First-principles data

formula	system	method	remark	result
amorphous SiO2 surface bearing 4.1 OH groups per nm²	reaction O-H* + Mo(NtBu)2(NMe2)2 → O-Mo(NtBu)(NHtBu)(NMe2)2* (Mo(NtBu)2(NMe2)2 = bis(tert-butylimido)bis(dimethylamido)molybdenum), cell footprint 1.45 nm²	ωB97M-V//r2SCAN+rVV10	r2SCAN+rVV10 missed its lab check on barriers; a lower path may exist; one patch of a glass that a learned potential made; the reference surface relaxed to a lower form; the slab has a lower form	transition-state energy (relative to the separated reactants) -1.14 eV
a-Al2O3	reaction Al-O + NH3 → Al-NH2 + H-O of one molecule with one Al-O bond, one representative bond, d(Al–O) = 1.82 Å, forming ∠Al–O–Al = 118° and 132°, attacked Al bound to 5 O, leaving O to 3 Al	rev-vdW-DF2 on r2SCAN+rVV10 geometries	barely checked against measurements; a learned potential made the glass; other bonds change too; probably about 0.2 eV too low, to judge by coupled cluster on molecules; the search is unsure in glasses with a metal; the attacked bond doesn't fully break	transition-state energy (relative to the free gas and the empty glass) 2.81 eV
pristine TiN(100)	reaction [C2H6N]* + Ru(dmbd)(CO)3 → [C2H6N]Ru(dmbd)(CO)2* + CO (Ru(dmbd)(CO)3 = tricarbonyl(2,3-dimethylbutadiene)ruthenium) at a full inhibitor layer of bis(dimethylamino)dimethylsilane (bound by SiMe2(NMe2)2 → SiC4H12N* + C2H6N*; 1.1 per nm²), cell footprint 1.78 nm²	optB88-vdW//r2SCAN+rVV10	not checked against measurements; from a constrained structure, not a true saddle; its electronic state is in doubt	transition-state energy (relative to the separated reactants) 1.00 eV; activation barrier (from the adsorbed state) 1.92 eV
amorphous HfO2 with 6.7 OH per nm²	reaction O-[C3H9Si]* + HfCpCl3 → O-Hf(C5H5)Cl2* + [C3H9Si]Cl (HfCpCl3 = trichloro(cyclopentadienyl)hafnium) at a full inhibitor layer of (dimethylamino)trimethylsilane (bound by SiMe3(NMe2) + H* → SiC3H9* + C2H7N; 2.5 per nm²), 1.19 nm² cell	ωB97M-V//r2SCAN+rVV10	not checked against measurements; from a constrained structure, not a true saddle; one patch of a glass that a learned potential made; the products lie above the transition state	transition-state energy (relative to the separated reactants) -0.35 eV
bare Cu(111) slab	reaction Hf(NMe2)4 → C8H23HfN4* + H* (by C-H scission; Hf(NMe2)4 = tetrakis(dimethylamido)hafnium) at a full inhibitor layer of 2,2,6,6-tetramethyl-3,5-heptanedione (enol) (bound by Hthd → C11H19O2* + ½ H2; 1.3 per nm²), cell footprint 1.48 nm²	optB88-vdW//r2SCAN+rVV10	not checked against measurements; the inhibitors move aside, over an unknown barrier	transition-state energy (relative to the separated reactants) -0.18 eV; activation barrier (from the adsorbed state) 1.11 eV; reaction energy (from the separated reactants to the adsorbed products) -0.40 eV
bare Mo(110) slab	reaction Ru(EtCp)2 → C14H17Ru* + H* (by C-H scission; Ru(EtCp)2 = bis(ethylcyclopentadienyl)ruthenium) at a full inhibitor layer of butanal (bound by butanal → C4H7O* + ½ H2; 5.9 per nm²), cell footprint 1.54 nm²	r2SCAN+rVV10	not checked against measurements; a higher saddle may lie on the way; the inhibitors move aside, over an unknown barrier	transition-state energy (relative to the separated reactants) 2.31 eV; activation barrier (from the adsorbed state) 2.92 eV; shift of the transition-state energy by the inhibitor (inhibited less uninhibited surface, each at its best site) 5.40 eV
amorphous Si3N4, surface groups: 4.3 NH2/nm² + 4.3 NH/nm²	reaction N-[C6H12BO2]* + MoO2Cl2 → N-MoOCl2(O[C6H12BO2])* at a full inhibitor layer of pinacolborane (bound by HBpin + H* → BC6H12O2* + H2; 1.7 per nm²), less one molecule per cell,, cell footprint 1.16 nm²	rev-vdW-DF2//r2SCAN+rVV10	not checked against measurements; its edge-sharing tetrahedra may be unusually reactive; one patch of a glass that a learned potential made; the slab has a lower form	transition-state energy (relative to the separated reactants) 0.89 eV; activation barrier (from the adsorbed state) 2.17 eV; reaction energy (from the separated reactants to the adsorbed products) -0.93 eV
bare W(110)	reaction Ru(EtCp)2 → C14H17Ru* + H* (by C-H scission; Ru(EtCp)2 = bis(ethylcyclopentadienyl)ruthenium) at a full inhibitor layer of ethanol (bound by EtOH → C2H5O* + ½ H2; 6.7 per nm²), 1.48 nm² cell	optB88-vdW//r2SCAN+rVV10	not checked against measurements; an unconfirmed saddle	transition-state energy (relative to the separated reactants) 1.54 eV; activation barrier (from the adsorbed state) 2.37 eV; shift of the transition-state energy by the inhibitor (inhibited less uninhibited surface, each at its best site) 4.66 eV
Cu2O(100) with a bridging OH density of 5.6 nm⁻², as a model of the native oxide on Cu	reaction O-H* + Ru(tmm)(CO)3 → O-Ru(CO)3(tmm·H)* (Ru(tmm)(CO)3 = tricarbonyl(trimethylenemethane)ruthenium) at a full inhibitor layer of butanethiol (bound by BuSH + OH* → C4H9S* + H2O; 5.6 per nm²), less one molecule per cell,, cell footprint 1.43 nm²	rev-vdW-DF2//r2SCAN+rVV10	not checked against measurements; from a constrained structure, not a true saddle	transition-state energy (relative to the separated reactants) 4.24 eV; activation barrier (from the adsorbed state) 4.72 eV; shift of the transition-state energy by the inhibitor (inhibited less uninhibited surface, each at its best site) 3.85 eV
amorphous TiO2 surface bearing 4.1 OH groups per nm²	reaction O-H* + Ru(acac)3 → O-Ru(acac)2* + Hacac (Ru(acac)3 = tris(acetylacetonato)ruthenium), cell footprint 1.46 nm²	rev-vdW-DF2//r2SCAN+rVV10	r2SCAN+rVV10 missed its lab check on barriers; one patch of a glass that a learned potential made; the saddle covers only part of the step	transition-state energy (relative to the separated reactants) 0.03 eV
hydroxylated monoclinic ZrO2(-111) with 4.5 bridging OH nm⁻²	reaction [C4H8O]H* + HfCl4 → [C4H8O]HfCl3* + HCl at a full inhibitor layer of butanal (bound by butanal + H* → C4H9O*; 3.0 per nm²), less one molecule per cell,, cell footprint 1.33 nm²	ωB97M-V//r2SCAN+rVV10	not checked against measurements; an unconfirmed saddle	transition-state energy (relative to the separated reactants) -0.77 eV; activation barrier (from the adsorbed state) 2.51 eV
bare Ru(0001) slab	reaction [C4H9S]* + Ti(NMe2)4 → NMe2* + [C4H9S]Ti(NMe2)3 (Ti(NMe2)4 = tetrakis(dimethylamido)titanium) at a full inhibitor layer of butanethiol (bound by BuSH → C4H9S* + ½ H2; 5.7 per nm²), less one molecule per cell,, cell footprint 1.57 nm²	optB88-vdW//r2SCAN+rVV10	not checked against measurements; from a constrained structure, not a true saddle	transition-state energy (relative to the separated reactants) 3.40 eV; activation barrier (from the adsorbed state) 4.26 eV
amorphous GeS2	reaction Ge-S + H2O → Ge-OH + H-S of one molecule with one Ge-S bond, at one 2.26 Å bond picked as typical, with the attacked Ge bonded to 4 S, and the leaving S to 2 Ge at an angle of 82° to the bond	r2SCAN on r2SCAN+rVV10 geometries	barely checked against measurements; a learned potential made the glass; probably about 0.2 eV too low, to judge by coupled cluster on molecules	transition-state energy (relative to the free gas and the empty glass) 0.96 eV; activation barrier (from the molecule's lowest state beside the bond) 0.83 eV
amorphous Hf2Si2O5N2	reaction Hf-O + H2O → Hf-OH + H-O of one molecule with one Hf-O bond, at one 2.36 Å bond picked as typical, with the attacked Hf bonded to 6 O and 1 N, and the leaving O to 3 Hf at angles of 91° and 124° to the bond	r2SCAN on r2SCAN+rVV10 geometries	barely checked against measurements; a learned potential made the glass; other bonds change too; probably about 0.2 eV too low, to judge by coupled cluster on molecules; the search is unsure in glasses with a metal	transition-state energy (relative to the free gas and the empty glass) 1.17 eV; activation barrier (from the molecule's lowest state beside the bond) 1.24 eV
organosilicate glass (SiCOH) with one methyl group to three Si (modelled as Si30C10O55H30)	reaction Si-O + HCl → Si-Cl + H-O of one molecule with one Si-O bond, at one 1.63 Å bond picked as typical, with the attacked Si bonded to 3 O and 1 C, and the leaving O to 2 Si at an angle of 144° to the bond	r2SCAN on r2SCAN+rVV10 geometries	barely checked against measurements; the glass is a bond-switching model; probably about 0.2 eV too low, to judge by coupled cluster on molecules; the highest of 2 saddles	transition-state energy (relative to the free gas and the empty glass) 1.89 eV; activation barrier (from the molecule's lowest state beside the bond) 1.38 eV
a-SiCN:H (39 at.% H, Si36N22C28H54)	reaction Si-C + HCl → Si-Cl + H-C of one molecule with one Si-C bond, for one representative 1.87 Å Si–C bond, attacked Si coordinated by 1 N and 3 C, leaving C by 2 H and 2 Si, at 105°, 113° and 117° to the breaking bond	PBE0-D3(BJ) on r2SCAN+rVV10 geometries	barely checked against measurements; the glass is a bond-switching model; probably about 0.2 eV too low, to judge by coupled cluster on molecules; the highest of 2 saddles	transition-state energy (relative to the free gas and the empty glass) 1.78 eV; activation barrier (from the molecule's lowest state beside the bond) 2.15 eV